Simulation summary

| Crystal | Symmetry | System | Method | Remark | Result |
|---|---|---|---|---|---|
| Au<sub>2</sub>AgZn (110) surface | P4/mmm | 6.3 Å slab | HSE06 hybrid DFT | doubtful: it includes the strain energy of another functional's geometry | surface energy γ 0.9 J m⁻² |
| Ti<sub>2</sub>CrTa<sub>3</sub>C<sub>6</sub> | C2/m | neutral Cr<sub>Ta</sub> (site 1 of 2), 24-atom cell, μ<sub>i</sub> = μ<sub>i</sub>(pure element) | r2SCAN meta-GGA | doubtful: it includes the strain energy of another functional's geometry | E<sub>f</sub> 1.6 eV |
| ZnC<sub>2</sub>O<sub>4</sub> | P2<sub>1</sub>/c | Hg<sub>Zn</sub>, 1/6 substitution | HSE06+D3(BJ) | - | computed widest gap in the density of states around E<sub>F</sub> 4.821 eV; computed energy separation between the highest filled and lowest empty states 4.821 eV |
| YZr2Zn | P4mm | neutral Zr vacancy (next to 1 Y, 4 Zn and 8 Zr), 32-atom cell, from the pure elements | GGA-PBEsol | - | E<sub>f</sub> 1.9 eV |
| MgLaSn | I4/mmm | neutral O<sub>i</sub>, 30-atom cell, μ<sub>i</sub> = μ<sub>i</sub>(pure element) | HSE06 hybrid DFT | doubtful: it includes the strain energy of another functional's geometry | E<sub>f</sub> -4.6 eV |
| Y<sub>8</sub>Cu<sub>3</sub>Au<sub>3</sub>Zn<sub>2</sub> | I4/mmm | - | HSE06 hybrid DFT | doubtful: it includes the strain energy of another functional's geometry | mixing energy relative to Y<sub>4</sub>Au<sub>3</sub>Zn and Y<sub>4</sub>Cu<sub>3</sub>Zn in the P4/mmm structure -8.415 meV/atom |
| K<sub>2</sub>SCl<sub>4</sub>Br<sub>2</sub> (101) surface | I4/m | 5.7 Å slab | HSE06 hybrid DFT | - | electron affinity 3.9 eV |
| Sc<sub>6</sub>PdSi<sub>2</sub> (10-10) surface | P-62m | 18.9 Å slab | GGA-PBEsol | - | surface energy γ 1.4 J m⁻² |
| SrRh2B2 | Fddd | - | HSE06 hybrid DFT | - | DOS within ~0.4 eV of E<sub>F</sub> 0.139 states/eV per atom |
| CdHg5SeTe5 | P1 | neutral Se-on-Hg antisite (site 4 of 5), 24-atom cell, from the pure elements | HSE06 hybrid DFT | doubtful: it includes the strain energy of another functional's geometry | E<sub>f</sub> 1.8 eV |
| LiBC | P-6m2 | - | LAK | - | atomic volume 8 A^3/atom |
| Nb<sub>2</sub>Si | I4/mcm | - | r2SCAN meta-GGA | - | atomic volume 16 A^3/atom |
| LaYPd2 | P4/mmm | - | r2SCAN meta-GGA | - | cell length a 3.550 Å; c 7.284 Å |
| Ca<sub>2</sub>VMnO<sub>7</sub> | Cm | neutral v<sub>O</sub> (site 1 of 5), cell size N<sub>atoms</sub> = 33 | r2SCAN meta-GGA | - | net spin magnetization integrated over the cell 8 μB; largest atomic spin magnetic moment 2.362 μB |
| Bi<sub>2</sub>Si<sub>3</sub>O<sub>9</sub> | P6<sub>3</sub>/m | - | PBE0 | - | computed widest gap in the density of states around E<sub>F</sub> 5.744 eV; computed energy separation between the highest filled and lowest empty states 5.744 eV |
| In2Al2N3P | Cmm2 | - | r2SCAN meta-GGA | - | computed bandgap 0.0 eV |
| L12 Pt<sub>3</sub>Sn | Pm-3m | - | revTPSS | - | DOS within ~0.4 eV of E<sub>F</sub> 0.345 states/eV per atom |
| Pd<sub>2</sub>AgSn<sub>4</sub> | R-3m | Ga<sub>Sn</sub> (10-fold site), 1/16 substitution | GGA-PBEsol | - | ΔE<sub>sub</sub> 0.0 eV |
| Mo<sub>4</sub>Cr<sub>5</sub> (110) surface | I4/mmm | 6.3 Å slab | r2SCAN meta-GGA | - | DOS within ~0.2 eV of E<sub>F</sub> 1.038 states/eV per atom |
| BaAu2 | I41/amd | - | r2SCAN meta-GGA | - | cell length a 4.499 Å; c 17.25 Å; D<sub>calc</sub> 10.11 g/cm3; average nearest-neighbor distance 2.975 Å; minimum interatomic distance 2.731 Å |
| Cs2HfBr2Cl3I | Fmm2 | - | GW (G₀W₀@HSE06) | - | computed bandgap 5.4 eV |
| AgCuAl3 | I4mm | (110) surface, 7.9 Å film | PBEsol+D3(BJ) | - | computed bandgap 0.0 eV |
| Mg<sub>2</sub>La<sub>3</sub>Ga<sub>9</sub> | C2/m | - | GGA-PBEsol | - | DOS within ~0.4 eV of E<sub>F</sub> 0.376 states/eV per atom |
| PtAg | P4/nmm | - | HSE06 hybrid DFT | - | computed bandgap 0.0 eV |